Simulation summary

Al5P2As2Sb (space group I-4m2, #119) was studied in DFT (PBEsol), where its single-crystal elastic constant C33 equals 107.0 GPa, its single-crystal elastic constant C44 equals 49.37 GPa, its Poisson's ratio (Hill) equals 0.274, its HV (empirical estimate) equals 5.863 GPa, its speed of sound (longitudinal, polycrystalline) equals 6.069 km s⁻¹ and its transverse sound velocity vt of the polycrystalline aggregate equals 3.386 km s⁻¹.

SrMg2Bi2 (space group P-3m1, #164) was studied in DFT (PBEsol), where its single-crystal elastic constant C33 equals 60.94 GPa, its single-crystal elastic constant C44 equals 25.90 GPa, its Poisson's ratio (Hill) equals 0.234, its speed of sound (longitudinal, polycrystalline) equals 3.405 km s⁻¹, its transverse sound velocity vt of the polycrystalline aggregate equals 2.007 km s⁻¹ and its θD^el equals 210.0 K.

Within DFT (PBEsol), Al2SiSe (space group I-42d, #122) is found to have a single-crystal elastic constant C33 of 95.08 GPa, a single-crystal elastic constant C44 of 39.61 GPa, a Poisson's ratio (Hill) of 0.288, a speed of sound (longitudinal, polycrystalline) of 6.043 km s⁻¹, a transverse sound velocity vt of the polycrystalline aggregate of 3.300 km s⁻¹ and a θD^el of 383.6 K.

V6C3N (space group R3) was studied in DFT (PBEsol), where its single-crystal elastic constant C33 equals 453.3 GPa, its single-crystal elastic constant C44 equals 144.0 GPa, its Poisson's ratio (Hill) equals 0.296, its speed of sound (longitudinal, polycrystalline) equals 8.811 km s⁻¹, its transverse sound velocity vt of the polycrystalline aggregate equals 4.745 km s⁻¹ and its θD^el equals 735.1 K.

Ta4Si2CN (space group P-3m1) was studied in DFT (PBEsol), where its single-crystal elastic constant C33 equals 359.1 GPa, its single-crystal elastic constant C44 equals 202.5 GPa, its Poisson's ratio (Hill) equals 0.313, its speed of sound (longitudinal, polycrystalline) equals 5.513 km s⁻¹, its transverse sound velocity vt of the polycrystalline aggregate equals 2.877 km s⁻¹ and its θD^el equals 403.3 K.

Within DFT (PBEsol), Ca5S4Se (space group I4/mmm) is found to have a single-crystal elastic constant C33 of 134.0 GPa, a single-crystal elastic constant C44 of 32.11 GPa, a Poisson's ratio (Hill) of 0.224, a speed of sound (longitudinal, polycrystalline) of 6.192 km s⁻¹, a transverse sound velocity vt of the polycrystalline aggregate of 3.695 km s⁻¹ and a θD^el of 428.1 K.

Ti6CSb2 (space group P-62m, #189) was studied in DFT (PBEsol), where its single-crystal elastic constant C33 equals 204.5 GPa, its single-crystal elastic constant C44 equals 94.87 GPa, its Poisson's ratio (Hill) equals 0.274, its speed of sound (longitudinal, polycrystalline) equals 6.210 km s⁻¹, its transverse sound velocity vt of the polycrystalline aggregate equals 3.463 km s⁻¹ and its θD^el equals 458.1 K.

CaCoGeSi2 (space group I4mm, #107) was studied in HSE06 hybrid DFT, where its single-crystal elastic constant C33 equals 193.8 GPa, its single-crystal elastic constant C44 equals 33.68 GPa, its Poisson's ratio (Hill) equals 0.337, its speed of sound (longitudinal, polycrystalline) equals 5.849 km s⁻¹, its transverse sound velocity vt of the polycrystalline aggregate equals 2.902 km s⁻¹ and its θD^el equals 383.9 K.

Within DFT (PBEsol), HfZrGe (space group P4/nmm) is found to have a single-crystal elastic constant C33 of 288.8 GPa, a single-crystal elastic constant C44 of 71.24 GPa, an orientationally averaged unscreened plasma frequency of 3.985 eV, an unscreened plasma energy in the basal plane of 4.104 eV, a Drude plasma frequency for light polarized along c of 3.736 eV and a direction-averaged ρλ of 15.45 10⁻¹⁶ Ω m².

IrPtNiSi3 (space group R3m, #160) was studied in HSE06 hybrid DFT, where its single-crystal elastic constant C33 equals 250.7 GPa, its single-crystal elastic constant C44 equals 51.75 GPa, its Poisson's ratio (Hill) equals 0.401, its speed of sound (longitudinal, polycrystalline) equals 4.441 km s⁻¹, its transverse sound velocity vt of the polycrystalline aggregate equals 1.804 km s⁻¹ and its θD^el equals 247.9 K.

Within DFT (PBEsol), SrMg2Si2 (space group I4/mmm, #139) is found to have a single-crystal elastic constant C33 of 107.1 GPa, a single-crystal elastic constant C44 of 38.84 GPa, an orientationally averaged unscreened plasma frequency of 3.176 eV, an unscreened plasma energy in the basal plane of 3.108 eV, a Drude plasma frequency for light polarized along c of 3.308 eV and a basal-plane ρλ of 29.84 10⁻¹⁶ Ω m².

Within DFT (PBEsol), Ba3TiZr2O9 (space group P-3m1) is found to have a single-crystal elastic constant C33 of 293.6 GPa, a single-crystal elastic constant C44 of 107.3 GPa, a Poisson's ratio (Hill) of 0.247, a speed of sound (longitudinal, polycrystalline) of 6.955 km s⁻¹, a transverse sound velocity vt of the polycrystalline aggregate of 4.029 km s⁻¹ and a θD^el of 554.2 K.

Within DFT (PBEsol), TiTa2Si2 (space group P4/mbm) is found to have a single-crystal elastic constant C33 of 335.1 GPa, a single-crystal elastic constant C44 of 158.5 GPa, a Poisson's ratio (Hill) of 0.228, a speed of sound (longitudinal, polycrystalline) of 6.153 km s⁻¹, a transverse sound velocity vt of the polycrystalline aggregate of 3.653 km s⁻¹ and a θD^el of 486.6 K.

Ba2Al4Si3Sn (space group P-4m2, #115) was studied in DFT (PBEsol), where its single-crystal elastic constant C33 equals 111.2 GPa, its single-crystal elastic constant C44 equals 37.00 GPa and its Poisson's ratio (Hill) equals 0.342.

Within DFT (PBEsol), TiRhGe (space group P63/mmc, #194) is found to have a single-crystal elastic constant C33 of 276.4 GPa, a single-crystal elastic constant C44 of 37.89 GPa, an orientationally averaged unscreened plasma frequency of 5.718 eV, an unscreened plasma energy in the basal plane of 4.035 eV, a Drude plasma frequency for light polarized along c of 8.095 eV and a direction-averaged ρλ of 8.404 10⁻¹⁶ Ω m².

Ag2InSnSb2 (space group R3m, #160) was studied in r2SCAN meta-GGA, where its single-crystal elastic constant C33 equals 71.67 GPa, its single-crystal elastic constant C44 equals 7.67 GPa, its Poisson's ratio (Hill) equals 0.442, its speed of sound (longitudinal, polycrystalline) equals 3.130 km s⁻¹, its transverse sound velocity vt of the polycrystalline aggregate equals 1.013 km s⁻¹ and its θD^el equals 116.3 K.

Mg4IrPtSi2 (space group P-6m2) was studied in DFT (PBEsol), where its single-crystal elastic constant C33 equals 161.9 GPa, its single-crystal elastic constant C44 equals 66.28 GPa, its Poisson's ratio (Hill) equals 0.235, its speed of sound (longitudinal, polycrystalline) equals 5.544 km s⁻¹, its transverse sound velocity vt of the polycrystalline aggregate equals 3.261 km s⁻¹ and its θD^el equals 421.8 K.

Within DFT (PBEsol), TaWIr6 (space group P4/mmm, #123) is found to have a single-crystal elastic constant C33 of 621.4 GPa, a single-crystal elastic constant C44 of 278.0 GPa, a Poisson's ratio (Hill) of 0.236, a speed of sound (longitudinal, polycrystalline) of 5.609 km s⁻¹, a transverse sound velocity vt of the polycrystalline aggregate of 3.299 km s⁻¹ and a θD^el of 446.4 K.

Within HSE06 hybrid DFT, LaCoAl5 (space group P4/mmm, #123) is found to have a single-crystal elastic constant C33 of 201.9 GPa, a single-crystal elastic constant C44 of 61.28 GPa, a Poisson's ratio (Hill) of 0.190, a speed of sound (longitudinal, polycrystalline) of 6.542 km s⁻¹, a transverse sound velocity vt of the polycrystalline aggregate of 4.047 km s⁻¹ and a θD^el of 504.0 K.

GdSH (space group P63/mmc) was studied in r2SCAN meta-GGA, where its single-crystal elastic constant C33 equals 173.7 GPa, its single-crystal elastic constant C44 equals 68.30 GPa, its maximum site-projected spin moment equals 6.833 μB, its Poisson's ratio (Hill) equals 0.199, its speed of sound (longitudinal, polycrystalline) equals 5.271 km s⁻¹ and its transverse sound velocity vt of the polycrystalline aggregate equals 3.232 km s⁻¹.

FeCoSi4 (space group I422, #97) was studied in DFT (PBEsol), where its single-crystal elastic constant C33 equals 370.1 GPa, its single-crystal elastic constant C44 equals 105.0 GPa, its largest normal-mode wavenumber at the simulation cell's Brillouin-zone center equals 442.8 cm^-1, its Poisson's ratio (Hill) equals 0.255, its speed of sound (longitudinal, polycrystalline) equals 8.164 km s⁻¹ and its transverse sound velocity vt of the polycrystalline aggregate equals 4.682 km s⁻¹.

YCu4Zn2 (space group I4/mmm, #139) was studied in HSE06 hybrid DFT, where its single-crystal elastic constant C33 equals 180.4 GPa, its single-crystal elastic constant C44 equals 25.57 GPa, its Poisson's ratio (Hill) equals 0.337, its speed of sound (longitudinal, polycrystalline) equals 4.371 km s⁻¹, its transverse sound velocity vt of the polycrystalline aggregate equals 2.169 km s⁻¹ and its θD^el equals 293.7 K.

Fr2ZnF4 (space group I4/mmm, #139) was studied in HSE06 hybrid DFT, where its single-crystal elastic constant C33 equals 29.83 GPa, its single-crystal elastic constant C44 equals 8.66 GPa, its Poisson's ratio (Hill) equals 0.285, its speed of sound (longitudinal, polycrystalline) equals 2.485 km s⁻¹, its transverse sound velocity vt of the polycrystalline aggregate equals 1.363 km s⁻¹ and its θD^el equals 165.3 K.

Sc8Zr2ZnIn (space group I4/mmm, #139) was studied in DFT (PBEsol), where its single-crystal elastic constant C33 equals 94.52 GPa, its single-crystal elastic constant C44 equals 59.30 GPa, its Poisson's ratio (Hill) equals 0.266, its speed of sound (longitudinal, polycrystalline) equals 5.108 km s⁻¹, its transverse sound velocity vt of the polycrystalline aggregate equals 2.883 km s⁻¹ and its θD^el equals 340.0 K.

Within HSE06 hybrid DFT, Hf5Zn (space group P-62m, #189) is found to have a single-crystal elastic constant C33 of 192.0 GPa, a single-crystal elastic constant C44 of 64.65 GPa, a Poisson's ratio (Hill) of 0.246, a speed of sound (longitudinal, polycrystalline) of 3.910 km s⁻¹, a transverse sound velocity vt of the polycrystalline aggregate of 2.269 km s⁻¹ and a θD^el of 269.7 K.

CuPtNiAl3 (space group P4mm, #99) was studied in DFT (PBEsol), where its single-crystal elastic constant C33 equals 205.8 GPa, its single-crystal elastic constant C44 equals 102.0 GPa and its Poisson's ratio (Hill) equals 0.356.

Within DFT (PBEsol), V2Ni2GeSi (space group P4mm, #99) is found to have a single-crystal elastic constant C33 of 317.5 GPa, a single-crystal elastic constant C44 of 69.15 GPa, an orientationally averaged unscreened plasma frequency of 3.372 eV, an unscreened plasma energy in the basal plane of 2.767 eV, a Drude plasma frequency for light polarized along c of 4.336 eV and a direction-averaged ρλ of 10.94 10⁻¹⁶ Ω m².

Sr3ZrAl2O9 (space group P-3m1, #164) was studied in DFT (PBEsol), where its single-crystal elastic constant C33 equals 263.1 GPa, its single-crystal elastic constant C44 equals 91.77 GPa, its Poisson's ratio (Hill) equals 0.267, its speed of sound (longitudinal, polycrystalline) equals 7.310 km s⁻¹, its transverse sound velocity vt of the polycrystalline aggregate equals 4.124 km s⁻¹ and its θD^el equals 598.7 K.

Within DFT (PBEsol), BaPtZnAl2 (space group I4mm, #107) is found to have a single-crystal elastic constant C33 of 94.83 GPa, a single-crystal elastic constant C44 of 39.56 GPa, an orientationally averaged unscreened plasma frequency of 4.881 eV, an unscreened plasma energy in the basal plane of 5.306 eV, a Drude plasma frequency for light polarized along c of 3.897 eV and a direction-averaged ρλ of 11.48 10⁻¹⁶ Ω m².

HfNb5C3N3 (space group P3m1, #156) was studied in DFT (PBEsol), where its single-crystal elastic constant C33 equals 608.9 GPa, its single-crystal elastic constant C44 equals 153.7 GPa, its Poisson's ratio (Hill) equals 0.256, its speed of sound (longitudinal, polycrystalline) equals 7.755 km s⁻¹, its transverse sound velocity vt of the polycrystalline aggregate equals 4.444 km s⁻¹ and its θD^el equals 662.9 K.

YAg2GaS4 (space group I-4) was studied in DFT (PBEsol), where its single-crystal elastic constant C33 equals 87.28 GPa, its single-crystal elastic constant C44 equals 11.48 GPa, its Poisson's ratio (Hill) equals 0.421, its speed of sound (longitudinal, polycrystalline) equals 4.189 km s⁻¹, its transverse sound velocity vt of the polycrystalline aggregate equals 1.546 km s⁻¹ and its θD^el equals 183.2 K.

Al2PBi (space group I-42d, #122) was studied in DFT (PBEsol), where its single-crystal elastic constant C33 equals 89.66 GPa, its single-crystal elastic constant C44 equals 43.43 GPa, its Poisson's ratio (Hill) equals 0.277, its speed of sound (longitudinal, polycrystalline) equals 4.691 km s⁻¹, its transverse sound velocity vt of the polycrystalline aggregate equals 2.606 km s⁻¹ and its θD^el equals 294.0 K.